r2SCAN meta-GGA predicts that Zr₂TaSiC₄ in P3m1 (ε_biax = -1.5% in the (11-20) plane) has a lattice strain Δd/d0 of the (11-20) planes of 1.482 %.